First-principles data

Compound; Space group; Case; Functional; DOS within ~0.2 eV of EF [states/eV per atom]
Mo₂Pb₃Sb; Fmm2, no. 42; in the unit cell of Mo₂Sn₃Sb; HISS; 0.303